formula & symmetry & case & method & remark & result \\
\hline
Mg2Ga & P-62c & Sn substituting for Mg (13-fold site), 4.17% Sn & GGA-PBEsol & - & density of states N(E) averaged over approximately E$_F$ ± 0.4 eV 0.352 states/eV per atom \\
rhombohedral CrMn$_4$Se$_8$ & R-3m & neutral vacancy on the Se sublattice (V$_{Se}$) (4-fold site), periodic cell with 26 atoms & GGA-PBEsol & - & density of states N(E) averaged over approximately E$_F$ ± 0.4 eV 0.624 states/eV per atom; electron spin polarization in an energy window around E$_F$ -21.54 %; net μ$_{spin}$ per cell 33.45 μ_B; largest on-site spin moment 3.846 μ_B \\
trigonal BiPd$_2$Te$_3$ & P-3m1 & Se dopant on a Te site (Se$_{Te}$), 1 of 18 replaced & r²SCAN & - & density of states N(E) averaged over approximately E$_F$ ± 0.4 eV 0.466 states/eV per atom \\
rock-salt ZrN & Fm-3m & Re substituting for Zr, 1 in 16 & r²SCAN+rVV10 & - & density of states N(E) averaged over approximately E$_F$ ± 0.4 eV 0.334 states/eV per atom \\
Sr2Au7Zn & P-4m2 & neutral Au vacancy (site 4 of 5), 30-atom cell & HSE & - & density of states N(E) averaged over approximately E$_F$ ± 0.4 eV 0.333 states/eV per atom \\
NiAu3 & I4/mmm & Pd substituting for Au (site 3 of 3), 16.7% Pd & r²SCAN+rVV10 & - & density of states N(E) averaged over approximately E$_F$ ± 0.4 eV 1.232 states/eV per atom \\
triclinic SnGe & P-1 & Sb dopant on a Sn site (Sb$_{Sn}$) (site 2 of 3), 1 of 12 replaced & GGA-PBEsol & - & density of states N(E) averaged over approximately E$_F$ ± 0.4 eV 0.180 states/eV per atom \\
tetragonal NiPt$_2$Cr & I-4m2 & - & GGA-PBEsol & - & density of states N(E) averaged over approximately E$_F$ ± 0.4 eV 1.197 states/eV per atom; largest on-site spin moment 2.212 μ_B \\
ScPt2Zn & I-4m2 & neutral Sc-on-Pt antisite (site 2 of 2), 36-atom cell & r²SCAN & - & density of states N(E) averaged over approximately E$_F$ ± 0.4 eV 0.336 states/eV per atom \\
Sr3TaTi2O9 & P-3m1 & neutral O vacancy (next to 2 Ti), 30-atom cell & r²SCAN & - & density of states N(E) averaged over approximately E$_F$ ± 0.4 eV 0.289 states/eV per atom \\
cubic VLiRb$_2$F$_6$ & Fm-3m & Co dopant on a vanadium site (Co$_{V}$), 1 of 4 replaced & r²SCAN & doubtful: the average over energy may be far from the value at the Fermi level itself, and can even change the other way & density of states N(E) averaged over approximately E$_F$ ± 0.4 eV 0.421 states/eV per atom; electron spin polarization in an energy window around E$_F$ 49.75 % \\
Y2PdGa7 & P-4m2 & neutral Ga-on-Y antisite, 30-atom cell & HSE & - & density of states N(E) averaged over approximately E$_F$ ± 0.4 eV 0.248 states/eV per atom \\
Ba2Ga3Sn5 & C222 & Sb substituting for Sn (site 1 of 4), 1 in 15 & HSE & - & density of states N(E) averaged over approximately E$_F$ ± 0.4 eV 0.349 states/eV per atom \\
cubic Sn$_2$Ni & Fm-3m & neutral Sn interstitial (Sn$_{i}$), periodic cell with 24 atoms & HISS & doubtful & density of states N(E) averaged over approximately E$_F$ ± 0.4 eV 0.382 states/eV per atom \\
monoclinic Ga$_2$La$_5$ & C2/c & In dopant on a Ga site (In$_{Ga}$), 1 of 8 replaced & vdW-DF-C09 & doubtful: the cells may differ in a second way, such as a distortion that only some of them made, so their differences needn't come from the stated change & density of states N(E) averaged over approximately E$_F$ ± 0.4 eV 1.194 states/eV per atom \\
yuanjiangite (SnAu) & - & Ga dopant on an Au site (Ga$_{Au}$), 12.5% Ga doping & GGA-PBEsol & - & density of states N(E) averaged over approximately E$_F$ ± 0.4 eV 0.385 states/eV per atom \\